Computed values

According to GGA-PBEsol, the (112̄0) facet of HfZr₃N₄ [P6̄m2, No. 187] (7.9 Å thin film) has an E_vac − EF of 3.84 eV.